DFT results

| Crystal | Case | Method | Remark | Energy relative to the wurtzite phase [meV per formula unit] |
|---|---|---|---|---|
| zinc blende Zn0.67Mg0.33O with uncompensated vacancies on 2.08% of the O sites | fully relaxed, single Zn32Mg16O47 SQS | PBEsol | not checked against measurements | 23.1 |
| Al0.83Sc0.17N in the NaCl (B1) structure containing 4.17% indium on the metal sites | fully relaxed, single Al38Sc8In2N48 SQS | r2SCAN+rVV10 | this method missed its lab check | 253.0 |
| zinc blende ZnO doped with 4.17% Sr on the cation sites | fully relaxed, single Zn46Sr2O48 SQS | r2SCAN | not checked against measurements | 20.6 |
| GaN in the zinc blende structure with beryllium occupying 2.08% of the cation sites and oxygen 2.08% of the anion sites | fully relaxed, single Ga47BeN47O SQS | r2SCAN | not checked against measurements | 13.8 |
| rock salt Al0.75Sc0.25N with P on 8.33% of the anion sites | fully relaxed, single Al36Sc12P4N44 SQS | LDA | the same calculation in r2SCAN+rVV10 missed its lab check | 190.6 |
| layered hexagonal GaN alloyed with Nd (33.3% of the cation sublattice), flat layers imposed | fully relaxed, single Ga32Nd16N48 SQS | HSE06 on r2SCAN+rVV10 geometries | not checked against measurements | 288.2 |
| AlN in the NaCl (B1) structure containing 16.7% gadolinium on the metal sites | fully relaxed, single Al40Gd8N48 SQS | LDA | the same calculation in r2SCAN+rVV10 missed its lab check | 319.0 |
| layered hexagonal (held flat) AlN with Yb on 25% of the cation sites | stress-free, one quasi-random Al36Yb12N48 cell | LDA | not checked against measurements | 162.1 |